First-principles data

r2SCAN+rVV10 predicts that a (10-11)-oriented surface of NaSnP (R-3m, rhombohedral) has a surface energy γ of 0.30 J m-2.
r²SCAN predicts that a (101)-oriented surface of K2UW2O10 (Pnma, orthorhombic) (remark: perhaps lowered by a distortion) has a surface energy γ of 0.40 J m-2.